Calculated properties

| Compound | Space group | System | Method | Remark | Result |
|---|---|---|---|---|---|
| SrCaNI | R3m, #160 | - | PET-OMat-S (machine-learned potential) | - | bulk modulus B 45 GPa |
| Hf₂GeSi₂ | P4/mbm, #127 | - | PBEsol+SOC | - | density of states within about 0.2 eV of the Fermi energy 0.661 states/eV per atom |
| Ti₂PtS₆ | P3̄m1, #164 | - | LDA (VWN) | doubtful: the gap is so narrow that the bands may be crossed or inverted | calculated energy gap 0.05 eV |
| SrLaAsSe | P2/m, #10 | - | HSE | - | crystallographic density Dx 5.217 g/cm³; average distance from each atom to its closest neighbor 3.070 angstrom |
| WSi | P2₁3, #198 | - | MACE-MPA-0 (machine-learned potential) | - | mean atomic volume 14.7 Å³ per atom |
| W₂MoS₄Se₂ | P6̄m2, #187 | - | r²SCAN | doubtful: it includes the strain energy of another functional's geometry | formation enthalpy -0.83 eV per atom |
| Mn₂RhN | P6̄m2, #187 | - | HSE | doubtful: a missing or small moment may come from starting with too little spin, or none | density of states within about 0.2 eV of the Fermi energy 0.740 states/eV per atom; average Fermi velocity 3.529 10⁵ m/s |
| CoRh₄Ni₂Cu | P4mm, #99 | fixed CoPt₄Ni₂Cu cell | HSE | - | magnetic moment 1.07 Bohr magnetons per atom |
| Co₂PtCu | P4mm, #99 | - | LDA | - | magnetic moment 0.84 Bohr magnetons per atom |
| antiperovskite La₃InN | Pm3̄m, #221 | +4.5% (001) biaxial strain | GGA-PBEsol | - | softest optical mode frequency at q = 0 (negative if unstable) 67.14 cm⁻¹ |
| Mg₂CdI₆ | C2/m, #12 | pressurized to 4 GPa | HSE06+D3 | - | unit-cell parameter a 17.38 angstrom; lattice constant b 4.036 angstrom; c 7.976 angstrom; crystallographic density Dx 5.600 g/cm³; average distance from each atom to its closest neighbor 2.856 angstrom; shortest Mg nearest-neighbour distance 2.846 angstrom |
| ZnAl₂SnN₄ | Pm, #6 | - | PET-OMAD-S (machine-learned potential) | - | softest optical mode frequency at q = 0 (negative if unstable) 106.8 cm⁻¹ |